WNi4Al [F-43m], using the WMn4Al cell parameters
functional: HSE06 hybrid DFT
DOS within ~0.2 eV of E_F: 0.584 states/eV per atom
spin polarisation near the Fermi level: -24.16 %

Hf5Mn4Co [P4/mmm]
functional: HSE12s
remark: doubtful: it relaxed to a cell whose proportions differ from the given one's by over 8%
DOS within ~0.2 eV of E_F: 0.412 states/eV per atom
spin polarisation near the Fermi level: 13.01 %
maximum atom-resolved spin moment: 4.587 μB

Hf6SnSi [Pm-3]
functional: HSE06 hybrid DFT
DOS within ~0.2 eV of E_F: 0.930 states/eV per atom
shear modulus (VRH average): 47.22 GPa
E_VRH: 125.0 GPa
C11: 234.8 GPa
C12: 59.44 GPa
C44: 30.39 GPa

Fe5Zn4Si [P4/mmm]
functional: GGA-PBEsol
DOS within ~0.2 eV of E_F: 0.778 states/eV per atom
spin polarisation near the Fermi level: -62.54 %
maximum atom-resolved spin moment: 2.364 μB

W5Mo [P4/mmm]
functional: DFT-LDA
DOS within ~0.2 eV of E_F: 0.513 states/eV per atom

AuSn [P4/mmm]
functional: r2SCAN meta-GGA
DOS within ~0.2 eV of E_F: 0.425 states/eV per atom
average v_F: 12.28 10⁵ m/s
C11: 84.05 GPa
C12: 81.56 GPa
C13: 82.65 GPa
C33: 89.43 GPa

Zr2Zn3Al3 [Pmmm], ε_biax = +1.5% in the (100) plane
functional: r2SCAN meta-GGA
DOS within ~0.2 eV of E_F: 0.287 states/eV per atom
energy difference ΔE with respect to the unstrained lattice: 5.076 meV atom⁻¹
direction-averaged in-plane stress σ_ip (positive for tension): 3.286 GPa

Ti2CN [C2/m], +3% [100] uniaxial strain, lateral dimensions fixed
functional: GGA-PBEsol
DOS within ~0.2 eV of E_F: 0.330 states/eV per atom
energy difference ΔE with respect to the unstrained lattice: 13.27 meV atom⁻¹
tension-positive uniaxial stress: 15.39 GPa

SrP6 [Pm-3m]
functional: WC
DOS within ~0.2 eV of E_F: 0.388 states/eV per atom

Nb2Si [I4/mcm]
functional: vdW-DF-cx
DOS within ~0.2 eV of E_F: 0.697 states/eV per atom

MgRhCo2C [P4/mmm], +2.25% biaxial strain in the (001) plane, other dimensions held
functional: GGA-PBEsol
DOS within ~0.2 eV of E_F: 0.665 states/eV per atom
spin polarisation near the Fermi level: -63.38 %
maximum atom-resolved spin moment: 0.545 μB
spin-orbit-induced magnetic anisotropy energy (positive for an easy axis): -0.052 meV atom⁻¹
MAE density (easy axis if positive): -0.703 MJ/m³
local orbital moment on the most magnetic species: 0.005 μB

Pd3InSn2 [P-6m2], under 1 GPa
functional: GGA-PBEsol
DOS within ~0.2 eV of E_F: 0.483 states/eV per atom

Hf6CdBi2 [P-62m]
functional: HSEsol
DOS within ~0.2 eV of E_F: 0.392 states/eV per atom

CoV [Pm-3m]
functional: DFT-LDA
DOS within ~0.2 eV of E_F: 1.371 states/eV per atom
average v_F: 2.303 10⁵ m/s
spin polarisation near the Fermi level: 46.19 %
maximum atom-resolved spin moment: 1.201 μB

HgSiSe [P3m1], under 1 GPa
functional: GGA-PBEsol
DOS within ~0.2 eV of E_F: 0.299 states/eV per atom
average v_F: 8.322 10⁵ m/s

KNi2S2 [I4/mmm]
functional: r2SCAN meta-GGA
DOS within ~0.2 eV of E_F: 1.127 states/eV per atom

FeCo4Ni [P6/mmm]
functional: r2SCAN meta-GGA
DOS within ~0.2 eV of E_F: 0.754 states/eV per atom
spin polarisation near the Fermi level: -62.40 %
maximum atom-resolved spin moment: 2.991 μB
local orbital moment on the most magnetic species: 0.054 μB

PdNiAu6 [I4/mmm], ε_biax = -1% in the (001) plane
functional: DFT-LDA
DOS within ~0.2 eV of E_F: 0.525 states/eV per atom

Hf2VSe4Te2 [C2/m], under 6 GPa
functional: r2SCAN+D3(BJ)
DOS within ~0.2 eV of E_F: 0.331 states/eV per atom
spin polarisation near the Fermi level: 48.76 %
maximum atom-resolved spin moment: 1.645 μB

ScAuIn [P-62m]
functional: HSE12s
DOS within ~0.2 eV of E_F: 0.204 states/eV per atom

Sr2CoPd3Zn4 [P-4m2]
functional: GGA-PBEsol
DOS within ~0.2 eV of E_F: 0.542 states/eV per atom
spin polarisation near the Fermi level: -30.12 %
maximum atom-resolved spin moment: 0.520 μB

V4TaC5 [I4/m]
functional: GGA-PBEsol
DOS within ~0.2 eV of E_F: 0.540 states/eV per atom

CaPtGa6 [P4/mmm], -1% biaxial strain in the (001) plane
functional: r2SCAN meta-GGA
DOS within ~0.2 eV of E_F: 0.277 states/eV per atom

HfAuAg [I4mm]
functional: GGA-PBEsol
DOS within ~0.2 eV of E_F: 0.509 states/eV per atom
average v_F: 2.454 10⁵ m/s